First-principles data

Task: estimate the r²SCAN+U result for In2PuO6 [P42/mnm].
Answer: calculated bandgap energy 1.08 eV